Simulation summary

Calculations on Co₃Ge₂ (space group #187) (uniaxial [0001] strain of +1.5%, laterally clamped) with PBEsol yield a magnetic moment per atom of 0.4 μ_B/atom.
With PBEsol, we obtain for an ultrathin sheet of MnTe a magnetic moment per atom of 0.7 μ_B/atom.
With PBE, we obtain for LaSb₂FeO₆ (space group #146) (under 5 GPa) a magnetic moment per atom of 0.5 μ_B/atom.
Calculations on FeLi₂Na₃O₄ (space group #31) with r²SCAN yield a magnetic moment per atom of 0.5 μ_B/atom.
Calculations on NbMnBa₄O₈ (space group #65) with r²SCAN yield a magnetic moment per atom of 0.0 μ_B/atom.
With PBE, we obtain for ZnPdFe₂ (space group #123) (remark: not the ground state) a magnetic moment per atom of 0.0 μ_B/atom.
Calculations on V₃GeS₄O (space group #187) with PBE yield a magnetic moment per atom of 0.7 μ_B/atom.
Calculations on CrNbF6 (space group I4/mmm) (+4.5% biaxial strain in the (001) plane) with PBE yield a magnetic moment per atom of 0.4 μ_B/atom.
With r²SCAN, we obtain for Mn₃NbP₄O₁₆ (space group #6) a magnetic moment per atom of 0.6 μ_B/atom.
Calculations on Th2Co17 (space group R-3m) with PBEsol yield a magnetic moment per atom of 1.2 μ_B/atom. In experiments on Th2Co17 (R-3m), the saturation moment per atom is 1.27 μB (Th2Zn17 type, 0 K).
With TPSS, we obtain for Co₃Fe (space group #25) a magnetic moment per atom of 1.8 μ_B/atom.
With PBEsol, we obtain for Zr₂FeRbO₆ (space group #38) (remark: not the ground state) a magnetic moment per atom of 0.5 μ_B/atom.
With PBE, we obtain for Ni₈La₃B₄C₂ (space group #69) a magnetic moment per atom of 0.0 μ_B/atom.
Calculations on TiHfNi₂O₆ (space group #146) (+1.6% (0001) biaxial strain) with PBEsol+U yield a magnetic moment per atom of 0.4 μ_B/atom.
With LDA, we obtain for Fe₂Sr₃O₅Br₂ (space group #139) a magnetic moment per atom of 0.6 μ_B/atom.
Calculations on CoCu₂SiS₄ (space group #121) (under 2.5 GPa) with HSE06 yield a magnetic moment per atom of 0.0 μ_B/atom.